r2SCAN meta-GGA predicts that Ho₄BiS₂ in Cmcm, orthorhombic (remark: 4f moments left out) has a magnetic moment per atom of 0.00 Bohr magnetons per atom.